Simulation summary

- amorphous InGaZnO4 quenched at 3 K/ps, Ga atom (bonded to 5 O at 1.83 to 2.10 Å), defect-free, quenched sample 7: r²SCAN (remark: such values missed their lab check; a learned potential made the glass) quadrupole coupling C_Q of ⁷¹Ga -7.3 MHz, field-gradient asymmetry η 0.53